Formula & System & Method & Remark & Result \\
\hline
a-Si$_{3}$N$_{4}$ with an areal density of 4.3 per nm² for NH$_{2}$ and 4.3 per nm² for NH & reaction Co(CO)3(NO) → Co(CO)2(NO)* + CO, simulation cell cross-section 1.16 nm² & r2SCAN+rVV10 & one patch of a glass that a learned potential made; the slab has a lower form & QTAIM charge of the reacting N atom at the transition state -1.55 e; QTAIM charge of the reacting Co atom at the transition state 0.83 e; QTAIM charge of the reacting C atom at the transition state 1.11 e \\
unpassivated clean GaN(11$\bar{2}$0) surface & reaction H2O(g) → OH* + H* (dissociative adsorption; OH goes to the Ga atom and H to the N atom) at two bonded surface atoms (bare Ga and bare N), periodic surface cell, 1.14 nm² & r2SCAN+rVV10 & - & q$_{B}$(reacting N, TS) -1.62 e; q$_{B}$(reacting Ga, TS) 1.71 e; q$_{B}$(reacting O, TS) -1.20 e; q$_{B}$(reacting H, TS) 0.55 e \\